Within LAK on r2SCAN geometries, an O atom (bonded to 2 Ga and 2 Zn; 3.08 Å from the defect) at an O vacancy holding one H (charge +1; as H on metal; the missing O was bonded to 4 Zn; nearest metals Zn at 1.7 Å, Zn at 1.9 Å, Zn at 2.1 Å, Zn at 2.4 Å and Zn at 3.4 Å) in a-Ga-Zn-O (cation ratio Ga:Zn = 1:2) (remark: such values missed their lab check; a learned potential made the glass) is found to have a ¹⁷O quadrupole coupling C_Q (eQV_zz/h) of 1.92 MHz.